First-principles data

Crystal; Space group; System; Method; Remark; Result
free-standing (100) slab of nonpolar orthorhombic (Pbcn) Hf₀.₅Zr₀.₅O₂ with 4 cation layers; -; indexing cell: 4.9 × 5.7 × 5.2 Å, cation order: alternating Hf/Zr planes, adsorbates: none; LDA on r2SCAN+rVV10 geometries; "not checked against measurements; it may have no barrier to the lower form; only metastable"; "surface energy (mean of both faces) 2.06 J/m²; energy relative to the bulk monoclinic (P21/c) phase 1145.7 meV per cation; magnitude of the difference between its faces' vacuum levels 0.00 eV"
bare anatase TiO2(101); -; ordered monolayer of C6H6O (R-OH → RO* + H*, R = phenyl, H* on a surface anion), 2.58 molecules per nm², 1 per cell; BEEF-vdW on rev-vdW-DF2 geometries; not checked against measurements; reaction energy per molecule (from the uncoated surface and the gas, negative if favourable) -0.93 eV
reaction Cu(hfac)(vtms)* → Cu(vtms)* + hfac* on Al-terminated θ-CuAl2(001) precovered with 13.7 H per nm²; -; 1.83 nm² cell, hfac: hexafluoroacetylacetonate, vtms: vinyltrimethylsilane, SiC5H12; harmonic transition-state theory on RPBE//rev-vdW-DF2; "the surface itself rearranges; the layer rearranges into a higher form than its reference, and a lower one may exist; may include a further rebuilding of the surface; may be too fast, as any rise to the separated fragments isn't counted"; log10 of the reaction probability per collision from the gas (300 °C, if the layer doesn't block it) -6.4
pristine (110) facet of Nb; -; ordered monolayer of the thiol C8H18S (R-SH → RS* + ½ H2, R = octyl); optB88-vdW on rev-vdW-DF2 geometries; "not checked against measurements; a small difference, which magnifies errors"; "reaction energy per added molecule (on going from 3.72 to 4.34 per nm², negative if favourable) -3.7 eV; reaction energy per added molecule (on going from 4.34 to 5.21 per nm², negative if favourable) -2.4 eV"
monoclinic ZrO2; P21/c; Ba on Zr's site, charge -1, spin 1/2, about C1 symmetry, nucleus: O with 1 O at 2.05 Å and 4 Zr at 2.14 to 2.74 Å, with the most spin; HSE; this charge is never the stable one; "isotropic ¹⁷O hyperfine coupling a -84.9 MHz; axial ¹⁷O hyperfine coupling b (A∥ = a + 2b) -84.5 MHz; quadrupole coupling eQVzz/h of ¹⁷O -7.52 MHz; field-gradient asymmetry η 0.09; net spin on the atom (in its Voronoi cell) 0.518 electrons; net s spin on the atom (in its PAW sphere) 0.014 electrons"
interstitial F in amorphous Ga-Zn oxide (Ga:Zn = 2:1); -; at a site where it rests at charge -1 as a fluoride ion, with F bonded to Ga at 1.92 Å, Zn at 2.09 Å, Fermi level at the conduction band minimum, against ½F2; HISS; "a learned potential made the glass; not checked against measurements; one site in one model"; formation energy (charge -1) -4.29 eV
hydroxyl-covered (0001) face of alpha-Al₂O₃ bearing 15.3 bridged OH groups per square nanometre; -; Zn atom (bonded to 3 O of the surface) of the adsorbed product of the step O-H* + O-ZnEt* → (O)2Zn* + C2H6 (earlier: ZnEt2 binds at O-H and loses Et as C2H6), surface coverage 0.73 nm⁻²; r2SCAN ΔSCF on r2SCAN+rVV10 geometries; "its lab check passed, but had no case like this; its calibration, in a metal, may not carry over; the product may have lower forms"; core-level Zn 2p3/2 binding energy (from the vacuum level of the adsorbate-free surface, calibrated to one measured line) 1025.78 eV
non-crystalline In–Ga–Zn oxide with [In]:[Ga]:[Zn] = 5:1:3; -; O atom (bonded to 2 In and 2 Zn at 1.92 to 2.20 Å), defect-free, melt-quenched sample 5; LAK on r2SCAN geometries; "such values missed their lab check; a learned potential made the glass"; quadrupole coupling C_Q of ¹⁷O 1.98 MHz